Calculated properties

low-density amorphous InGaZnO4 (5.53 g/cm³), O atom (bonded to 2 In and 2 Ga; 3.76 Å from the defect) at an O vacancy (charge +2; the missing O was bonded to 2 In, 1 Ga and 1 Zn; nearest metals Zn at 2.2 Å, In at 2.5 Å, In at 2.6 Å, Ga at 3.0 Å and Ga at 3.3 Å) / DFT-r2SCAN (remark: not checked against measurements; a learned potential made the glass; includes a lasting rearrangement of the glass; without the cell's charged background, about 0.2 eV higher per unit of positive charge; with the core hole its sign may differ) / initial-state O 1s binding-energy shift (relative to its element's mean in the defect-free film) 0.01 eV / initial-state O 1s binding-energy shift (relative to the same atom without the defect) -0.06 eV